CaAlBiO (P63mc, hexagonal) was studied in mBJ, where its mean electron effective mass equals 0.29 electron masses.
Within r2SCAN+D3(BJ), Sb2SSeTe (P21/m, monoclinic) is found to have a mean electron effective mass of 0.17 electron masses.
Within optB88-vdW, BaSrCdAs2 (Cmc21, orthorhombic) is found to have a mean electron effective mass of 0.11 electron masses.
Within PBEsol, CsO4I (F-43m, cubic) is found to have a mean electron effective mass of 0.63 electron masses.
KRbZnSe2 (Ima2) was studied in r2SCAN+D3(BJ), where its mean electron effective mass equals 0.26 electron masses.
Within r2SCAN+D3(BJ)-ATM, CuGaC4P2N2 (Cmm2, orthorhombic) (remark: doubtful: it relaxed to a cell whose proportions differ from the given one's by over 8%) is found to have a mean electron effective mass of 1.75 electron masses.
RbIrS2 (R-3m, rhombohedral) was studied in r²SCAN, where its mean electron effective mass equals 0.39 electron masses.
AgMn2GaTe4 (I-42m) was studied in HISS (remark: doubtful), where its mean electron effective mass equals 0.60 electron masses.
Within r2SCAN+D3(BJ), SrMgC2O6 (R-3) is found to have a mean electron effective mass of 1.45 electron masses.
Within r²SCAN, SnGeSi2O8 (Cmmm, orthorhombic) is found to have a mean electron effective mass of 0.33 electron masses.
InGa3Ge4O14 (R-3m) was studied in r2SCAN+D3(BJ), where its mean electron effective mass equals 0.23 electron masses.
In3Ga3Sb2AsP3 (Cm, monoclinic) was studied in r²SCAN, where its mean electron effective mass equals 0.06 electron masses.
CdHg2In3Sb3Se3 (Cm, monoclinic) was studied in HSE06 (remark: doubtful: the gap is so narrow that the bands may be inverted), where its mean electron effective mass equals 0.04 electron masses.
CaMg3Si2 (Pn-3m, cubic) was studied in PBEsol (remark: doubtful: the gap is so narrow that the bands may be inverted), where its mean electron effective mass equals 0.19 electron masses.
In4TeSe2S (Cm) was studied in r2SCAN+D3(BJ), where its mean electron effective mass equals 0.14 electron masses.
Within PBEsol, BaAuF5 (P-1) (remark: doubtful) is found to have a mean electron effective mass of 2.12 electron masses.
CuGa3P2Te2 (P-4m2, tetragonal) was studied in WC (remark: doubtful: the gap is so narrow that the bands may be inverted), where its mean electron effective mass equals 0.06 electron masses.
SrBa3S4 (Cmmm, orthorhombic) was studied in r²SCAN (remark: doubtful), where its mean electron effective mass equals 0.44 electron masses.
AlVO4 (aluminium orthovanadate) (F-43m, cubic) was studied in PBEsol, where its mean electron effective mass equals 3.26 electron masses.
LiCu3O2 (P2, monoclinic) was studied in MGGAC, where its mean electron effective mass equals 1.13 electron masses.
Ti4Ni4In2BiSb (I-4) was studied in vdW-DF3-opt2 (remark: doubtful), where its mean electron effective mass equals 0.74 electron masses.
AlGa3SbAs3 (Pm, monoclinic) was studied in HSE06, where its mean electron effective mass equals 0.11 electron masses.
SnSiS2Se2 (C2, monoclinic) was studied in r²SCAN, where its mean electron effective mass equals 0.88 electron masses.
Within PBEsol, Pb2ZrTiO6 (Pm) is found to have a mean electron effective mass of 0.61 electron masses.
Within r2SCAN+D3(BJ), Ga4Al4TeSe7 (P3m1, trigonal) is found to have a mean electron effective mass of 0.58 electron masses.
Within LDA, Ca4BiS2Br (I4/mmm, tetragonal) (remark: doubtful) is found to have a mean electron effective mass of 0.37 electron masses.
Within BLYP, ScTaO4 (C2/m) is found to have a mean electron effective mass of 0.97 electron masses.
PbB2O3F2 (P31m, trigonal) was studied in BEEF-vdW, where its mean electron effective mass equals 1.05 electron masses.
Within vdW-DF, Hf2SnGeO8 (C222, orthorhombic) is found to have a mean electron effective mass of 0.49 electron masses.
CaZnW2O8 (I-4) was studied in HSE06, where its mean electron effective mass equals 0.94 electron masses.
CaSO2 (Aea2, orthorhombic) was studied in PBEsol, where its mean electron effective mass equals 2.79 electron masses.
BaSrBi2O2S3 (Cm, monoclinic) was studied in PBEsol (remark: doubtful), where its mean electron effective mass equals 0.43 electron masses.